DFT results

We ran transition-state theory on optB88-vdW//r2SCAN+rVV10 (no better than guessing on published processes) on the initial uptake of tetrakis(dimethylamido)hafnium after the inhibitor (dimethylamino)trimethylsilane (100 Pa; a full layer wherever it stays) on bare W(110) versus amorphous Si3N4 with 4.3 F and 4.3 NH per nm² (10 Pa precursor partial pressure) (remark: r2SCAN+rVV10 missed its lab check on sticking probabilities; first steps on ideal surfaces, not a film's selectivity; one patch of a glass that a learned potential made; the slab has a lower form; this approach missed its lab check on selectivity; uptake on W(110) may be too high) and found that its log10 of the uptake rate on W(110) over that on fluorinated Si3N4 (150 °C) is -10.7.